Q: What does HSE06 ΔSCF on r2SCAN+rVV10 geometries give for a C atom (in C4H12NSi; bonded to 2 H, N and C; one of 2 alike) of the adsorbed product of the step O-H* + SiH2(NEt2)2 → O-SiH2(NEt2)* + HNEt2 on α-cristobalite SiO2(101) with 4.9 single silanols per nm² (coverage 0.61 per nm²) (remark: its lab check passed, but had no case like this; the product may have lower forms)?
A: The core-level C 1s binding energy (from the vacuum level of the adsorbate-free surface, calibrated to one measured line) is 291.31 eV.